Computed values

K2ZnSi2O6 (space group C222_1), free carriers (electrons) by HSE06 + spin-orbit coupling -> thermoelectric power at 900 K and a carrier density of 1e+18 cm⁻³ -536 μV K⁻¹, thermoelectric power at 900 K and a carrier density of 1e+19 cm⁻³ -340 μV K⁻¹, thermoelectric power at 900 K and a carrier density of 1e+20 cm⁻³ -158 μV K⁻¹
CaGaTaO5 (space group C2/c), holes by r²SCAN + spin-orbit coupling -> thermoelectric power at 900 K and a carrier density of 1e+18 cm⁻³ 814 μV K⁻¹, thermoelectric power at 900 K and a carrier density of 1e+19 cm⁻³ 616 μV K⁻¹, thermoelectric power at 900 K and a carrier density of 1e+20 cm⁻³ 418 μV K⁻¹, thermoelectric power at 900 K and a carrier density of 1e+21 cm⁻³ 222 μV K⁻¹
Al2CS (space group I-42d), free carriers (electrons) by r²SCAN + spin-orbit coupling -> thermoelectric power at 900 K and a carrier density of 1e+18 cm⁻³ -522 μV K⁻¹, thermoelectric power at 900 K and a carrier density of 1e+19 cm⁻³ -328 μV K⁻¹, thermoelectric power at 900 K and a carrier density of 1e+20 cm⁻³ -166 μV K⁻¹
Ca2TiO4 (space group I4/mmm), holes in the valence band by r²SCAN + spin-orbit coupling -> thermoelectric power at 900 K and a carrier density of 1e+18 cm⁻³ 781 μV K⁻¹, thermoelectric power at 900 K and a carrier density of 1e+19 cm⁻³ 583 μV K⁻¹, thermoelectric power at 900 K and a carrier density of 1e+20 cm⁻³ 386 μV K⁻¹, thermoelectric power at 900 K and a carrier density of 1e+21 cm⁻³ 198 μV K⁻¹
stannite copper cadmium tin selenide (space group I-42m), free carriers (electrons) by r²SCAN + spin-orbit coupling (remark: The undoped crystal's own electrons and holes change the coefficient by 10 μV/K or more up to 10¹⁸ per cm³ at 300 K, up to 10¹⁹ at 600 K and up to 10¹⁹ at 900 K, and the second set's often at heavier doping and lower temperature too. Those values hang on the gap, and on giving electrons and holes the same relaxation time. r2SCAN can close a real gap) -> thermoelectric power at 900 K and a carrier density of 1e+18 cm⁻³ -51 μV K⁻¹, thermoelectric power at 900 K and a carrier density of 1e+19 cm⁻³ -75 μV K⁻¹, thermoelectric power at 900 K and a carrier density of 1e+20 cm⁻³ -113 μV K⁻¹
tetragonal BaC2 (space group I4/mmm), electrons by HSE06 + spin-orbit coupling -> thermoelectric power at 900 K and a carrier density of 1e+18 cm⁻³ -623 μV K⁻¹, thermoelectric power at 900 K and a carrier density of 1e+19 cm⁻³ -425 μV K⁻¹, thermoelectric power at 900 K and a carrier density of 1e+20 cm⁻³ -233 μV K⁻¹, thermoelectric power at 900 K and a carrier density of 1e+21 cm⁻³ -80 μV K⁻¹
antiferrodistortive strontium titanate, holes in the valence band by r²SCAN + spin-orbit coupling -> thermoelectric power at 900 K and a carrier density of 1e+18 cm⁻³ 849 μV K⁻¹, thermoelectric power at 900 K and a carrier density of 1e+19 cm⁻³ 650 μV K⁻¹, thermoelectric power at 900 K and a carrier density of 1e+20 cm⁻³ 452 μV K⁻¹, thermoelectric power at 900 K and a carrier density of 1e+21 cm⁻³ 255 μV K⁻¹
BaZn(CO3)2 (space group R-3), holes in the valence band by r²SCAN + spin-orbit coupling (remark: The holes are so heavy that they may hop rather than move in bands, which the calculation assumes) -> thermoelectric power at 900 K and a carrier density of 1e+18 cm⁻³ 903 μV K⁻¹, thermoelectric power at 900 K and a carrier density of 1e+19 cm⁻³ 705 μV K⁻¹, thermoelectric power at 900 K and a carrier density of 1e+20 cm⁻³ 506 μV K⁻¹, thermoelectric power at 900 K and a carrier density of 1e+21 cm⁻³ 307 μV K⁻¹
Zr2TiO6 (space group P4_2/mnm), free carriers (electrons) by HSE06 + spin-orbit coupling -> thermoelectric power at 900 K and a carrier density of 1e+18 cm⁻³ -846 μV K⁻¹, thermoelectric power at 900 K and a carrier density of 1e+19 cm⁻³ -648 μV K⁻¹, thermoelectric power at 900 K and a carrier density of 1e+20 cm⁻³ -449 μV K⁻¹, thermoelectric power at 900 K and a carrier density of 1e+21 cm⁻³ -250 μV K⁻¹
MgZn2N2 (space group P-3m1), free carriers (electrons) by HSE06 + spin-orbit coupling -> thermoelectric power at 900 K and a carrier density of 1e+18 cm⁻³ -398 μV K⁻¹, thermoelectric power at 900 K and a carrier density of 1e+19 cm⁻³ -210 μV K⁻¹, thermoelectric power at 900 K and a carrier density of 1e+20 cm⁻³ -75 μV K⁻¹
Zr2ON2 (space group P1), holes by HSE06 + spin-orbit coupling -> thermoelectric power at 900 K and a carrier density of 1e+18 cm⁻³ 716 μV K⁻¹, thermoelectric power at 900 K and a carrier density of 1e+19 cm⁻³ 518 μV K⁻¹, thermoelectric power at 900 K and a carrier density of 1e+20 cm⁻³ 320 μV K⁻¹, thermoelectric power at 900 K and a carrier density of 1e+21 cm⁻³ 127 μV K⁻¹
barium tritelluride (space group P-42_1m), holes in the valence band by HSE06 + spin-orbit coupling -> thermoelectric power at 900 K and a carrier density of 1e+18 cm⁻³ 770 μV K⁻¹, thermoelectric power at 900 K and a carrier density of 1e+19 cm⁻³ 587 μV K⁻¹, thermoelectric power at 900 K and a carrier density of 1e+20 cm⁻³ 389 μV K⁻¹, thermoelectric power at 900 K and a carrier density of 1e+21 cm⁻³ 193 μV K⁻¹
Cs2RbYF6 (space group Fm-3m), holes in the valence band by r²SCAN + spin-orbit coupling -> thermoelectric power at 900 K and a carrier density of 1e+18 cm⁻³ 934 μV K⁻¹, thermoelectric power at 900 K and a carrier density of 1e+19 cm⁻³ 736 μV K⁻¹, thermoelectric power at 900 K and a carrier density of 1e+20 cm⁻³ 538 μV K⁻¹, thermoelectric power at 900 K and a carrier density of 1e+21 cm⁻³ 339 μV K⁻¹
CaCuTeF (space group P4/nmm), electrons by r²SCAN + spin-orbit coupling -> thermoelectric power at 900 K and a carrier density of 1e+18 cm⁻³ -826 μV K⁻¹, thermoelectric power at 900 K and a carrier density of 1e+19 cm⁻³ -627 μV K⁻¹, thermoelectric power at 900 K and a carrier density of 1e+20 cm⁻³ -430 μV K⁻¹, thermoelectric power at 900 K and a carrier density of 1e+21 cm⁻³ -237 μV K⁻¹
Li2NiO3 (space group C2/m), holes in the valence band by r²SCAN+U + spin-orbit coupling -> thermoelectric power at 900 K and a carrier density of 1e+18 cm⁻³ 843 μV K⁻¹, thermoelectric power at 900 K and a carrier density of 1e+19 cm⁻³ 653 μV K⁻¹, thermoelectric power at 900 K and a carrier density of 1e+20 cm⁻³ 455 μV K⁻¹, thermoelectric power at 900 K and a carrier density of 1e+21 cm⁻³ 262 μV K⁻¹
HfZrS6 (space group Pm), free carriers (electrons) by HSE06 + spin-orbit coupling -> thermoelectric power at 900 K and a carrier density of 1e+18 cm⁻³ -638 μV K⁻¹, thermoelectric power at 900 K and a carrier density of 1e+19 cm⁻³ -439 μV K⁻¹, thermoelectric power at 900 K and a carrier density of 1e+20 cm⁻³ -243 μV K⁻¹, thermoelectric power at 900 K and a carrier density of 1e+21 cm⁻³ -84 μV K⁻¹
LAMOX (space group P1), free carriers (electrons) by HSE06 + spin-orbit coupling (remark: The electrons are so heavy that they may hop rather than move in bands, which the calculation assumes) -> thermoelectric power at 900 K and a carrier density of 1e+18 cm⁻³ -760 μV K⁻¹, thermoelectric power at 900 K and a carrier density of 1e+19 cm⁻³ -562 μV K⁻¹, thermoelectric power at 900 K and a carrier density of 1e+20 cm⁻³ -363 μV K⁻¹, thermoelectric power at 900 K and a carrier density of 1e+21 cm⁻³ -160 μV K⁻¹
Li2NbO3 (space group C2/m), holes in the valence band by HSE06 + spin-orbit coupling -> thermoelectric power at 900 K and a carrier density of 1e+18 cm⁻³ 772 μV K⁻¹, thermoelectric power at 900 K and a carrier density of 1e+19 cm⁻³ 575 μV K⁻¹, thermoelectric power at 900 K and a carrier density of 1e+20 cm⁻³ 377 μV K⁻¹, thermoelectric power at 900 K and a carrier density of 1e+21 cm⁻³ 188 μV K⁻¹
zirconium molybdate (space group P-3m1), holes in the valence band by r²SCAN + spin-orbit coupling -> thermoelectric power at 900 K and a carrier density of 1e+18 cm⁻³ 890 μV K⁻¹, thermoelectric power at 900 K and a carrier density of 1e+19 cm⁻³ 691 μV K⁻¹, thermoelectric power at 900 K and a carrier density of 1e+20 cm⁻³ 493 μV K⁻¹, thermoelectric power at 900 K and a carrier density of 1e+21 cm⁻³ 296 μV K⁻¹
chalcopyrite CuBSe2, holes in the valence band by HSE06 + spin-orbit coupling -> thermoelectric power at 900 K and a carrier density of 1e+18 cm⁻³ 643 μV K⁻¹, thermoelectric power at 900 K and a carrier density of 1e+19 cm⁻³ 447 μV K⁻¹, thermoelectric power at 900 K and a carrier density of 1e+20 cm⁻³ 267 μV K⁻¹, thermoelectric power at 900 K and a carrier density of 1e+21 cm⁻³ 138 μV K⁻¹
strontium hexaboride (space group Pm-3m), free carriers (electrons) by HSE06 + spin-orbit coupling -> thermoelectric power at 900 K and a carrier density of 1e+18 cm⁻³ -47 μV K⁻¹, thermoelectric power at 900 K and a carrier density of 1e+19 cm⁻³ -215 μV K⁻¹, thermoelectric power at 900 K and a carrier density of 1e+20 cm⁻³ -177 μV K⁻¹
YAgO2 (space group P6_3/mmc), holes in the valence band by HSE06 + spin-orbit coupling -> thermoelectric power at 900 K and a carrier density of 1e+18 cm⁻³ 864 μV K⁻¹, thermoelectric power at 900 K and a carrier density of 1e+19 cm⁻³ 666 μV K⁻¹, thermoelectric power at 900 K and a carrier density of 1e+20 cm⁻³ 467 μV K⁻¹, thermoelectric power at 900 K and a carrier density of 1e+21 cm⁻³ 267 μV K⁻¹
calcium pyrosulfate (space group P-1), free carriers (electrons) by HSE06 + spin-orbit coupling -> thermoelectric power at 900 K and a carrier density of 1e+18 cm⁻³ -578 μV K⁻¹, thermoelectric power at 900 K and a carrier density of 1e+19 cm⁻³ -381 μV K⁻¹, thermoelectric power at 900 K and a carrier density of 1e+20 cm⁻³ -193 μV K⁻¹, thermoelectric power at 900 K and a carrier density of 1e+21 cm⁻³ -47 μV K⁻¹
gallium(III) sulfide (space group Imm2), free carriers (electrons) by r²SCAN + spin-orbit coupling -> thermoelectric power at 900 K and a carrier density of 1e+18 cm⁻³ -509 μV K⁻¹, thermoelectric power at 900 K and a carrier density of 1e+19 cm⁻³ -317 μV K⁻¹, thermoelectric power at 900 K and a carrier density of 1e+20 cm⁻³ -173 μV K⁻¹